Computed values

Crystal	Space group	Case	Theory	Result
LaAcCr2O6	P42/mnm	transition: Néel	r2SCAN	ΔE (magnetically ordered → spin-disordered) 56 meV per spin; retention of local moment size upon spin disordering 101 %; pressure change ΔP induced by magnetic disorder 0.6 GPa
CoNi4As2	Pnnm	-	r2SCAN	formation energy from the elements -0.1 eV atom⁻¹